First-principles data

Task: estimate the PET-OMat-S (machine-learned potential) result for Cu3Al2 (C2/m) (+1.5% biaxial strain in the (001) plane, other dimensions held).
Answer: E_strain 4.659 meV/atom and average in-plane normal stress (+ tensile, − compressive) 3.699 GPa

Q: What does PET-MAD-S 1.6 (machine-learned potential) give for CaGa4O7 (C2/c) (-2% uniaxial strain along [001])?
A: The E_strain is 2.591 meV/atom and the tension-positive uniaxial stress is -3.023 GPa.

Q: What does DFT (PBE) give for gallium antimonide-I (-3% biaxial strain in the (111) plane)?
A: The E_strain is 19.50 meV/atom and the average in-plane normal stress (+ tensile, − compressive) is -3.575 GPa.

Q: What does PBE0+D3(BJ) give for HfPtS4 (P2/m) (+1.6% biaxial strain in the (001) plane, other dimensions held) (remark: doubtful: it includes the strain energy of another functional's geometry)?
A: The E_strain is 6.793 meV/atom.

Q: What does EAM (force field) give for Fe2Co3PtNi6 (Pm) (-1% biaxial strain in the (010) plane)?
A: The E_strain is 1.176 meV/atom and the average in-plane normal stress (+ tensile, − compressive) is -1.752 GPa.

Q: What does PET-OMat-S (machine-learned potential) give for CuCrHfSe4 (P2/m) (-2% uniaxial strain along [001])?
A: The E_strain is 1.653 meV/atom and the tension-positive uniaxial stress is -1.293 GPa.

Task: estimate the r2SCAN meta-GGA result for HfWO5 (Pmn2_1) (-1.5% uniaxial strain along [001], other dimensions held).
Answer: E_strain 3.268 meV/atom and tension-positive uniaxial stress -4.611 GPa

Task: estimate the DFT-LDA result for InGaSb2 (P3m1) (-3% biaxial strain in the (0001) plane).
Answer: E_strain 19.70 meV/atom and average in-plane normal stress (+ tensile, − compressive) -3.606 GPa

Q: What does bond-order (force field) give for CdZnTe2 (P3m1) (+1% biaxial strain in the (0001) plane)?
A: The E_strain is 1.773 meV/atom and the average in-plane normal stress (+ tensile, − compressive) is 0.881 GPa.

Task: estimate the DFT (PBE) result for ilmenite potassium metaantimonate (+4.5% shear strain between [0001] and [11-20]).
Answer: E_strain 2.173 meV/atom and stress in shear 0.967 GPa

Q: What does Stillinger-Weber (force field) give for Zn2SeTe (R3m) (-2.4% biaxial strain in the (0001) plane)?
A: The E_strain is 16.07 meV/atom and the average in-plane normal stress (+ tensile, − compressive) is -4.518 GPa.

Task: estimate the PET-OMat-S (machine-learned potential) result for KLiNb2O6 (R3m) (+1.6% biaxial strain in the (0001) plane).
Answer: E_strain 3.252 meV/atom and average in-plane normal stress (+ tensile, − compressive) 1.842 GPa